First-principles data

ωB97M-V//ωB97X-D3(BJ) run on gaseous CoCp(C2H4)2, name: (cyclopentadienyl)bis(ethylene)cobalt (remark: not checked against measurements; the double hybrid and the other functionals disagree) finished: adiabatic ionisation energy = 6.28 eV
PBE0-D3(BJ)//ωB97X-D3(BJ) run on gaseous RhOCl, name: chlorooxorhodium (remark: not checked against measurements; a ground state's spin is unsure) finished: adiabatic ionisation energy = 9.93 eV
ωB97M-V//ωB97X-D3(BJ) run on gaseous GaH2Et, name: ethyldihydridogallium (remark: not checked against measurements) finished: adiabatic ionisation energy = 8.74 eV, adiabatic electron affinity (EA_a) = 0.10 eV, vertical photodetachment energy of the anion = 0.75 eV
ωB97M-V//ωB97X-D3(BJ) run on gaseous Hf(SiH3)3, name: tris(silyl)hafnium (remark: not checked against measurements) finished: adiabatic ionization potential with rearrangement of the cation = 6.60 eV